According to r2SCAN meta-GGA, an In atom (bonded to 5 O; 3.75 Å from the defect) at interstitial H (charge +1; as a hydroxyl; nearest metals Zn at 2.3 Å, Zn at 2.5 Å, In at 2.7 Å, Zn at 2.7 Å and In at 2.9 Å) in amorphous In-Zn oxide (In:Zn = 1:1) (remark: not checked against measurements; a learned potential made the glass; includes a lasting rearrangement of the glass; without the cell's charged background, about 0.2 eV higher per unit of positive charge; with the core hole its sign may differ) has an In 1s XPS binding energy shift (initial-state approximation) referenced to the mean of all In sites in the defect-free film of 0.49 eV and an In 1s binding energy shift in the initial-state approximation, relative to the same atom without the defect of 0.02 eV.

At the r2SCAN meta-GGA level, an In atom (bonded to 5 O; to 6 O without the defect; 2.42 Å from the defect) at an O vacancy (charge 0; the missing O was bonded to 2 In and 1 Ga; nearest metals Ga at 1.9 Å, In at 1.9 Å, In at 2.4 Å, Zn at 3.3 Å and Zn at 3.4 Å) in low-density amorphous InGaZnO4 (4.75 g/cm³) (remark: not checked against measurements; a learned potential made the glass; the structure isn't a minimum in HSE06; with the core hole its sign may differ) shows an In 1s XPS binding energy shift (initial-state approximation) referenced to the mean of all In sites in the defect-free film of 0.66 eV and an In 1s binding energy shift in the initial-state approximation, relative to the same atom without the defect of 0.71 eV.